DFT results

Task: estimate the PBE+D3 result for the (010) surface of MgZn3O4 (Cm) (8.1 Å film).
Answer: electron affinity 4.1 eV

Q: What does LAK give for Cr2Ti3ZrN6 (No. 10) (remark: doubtful: it includes the strain energy of another functional's geometry)?
A: The energy of formation is -1.4 eV per atom.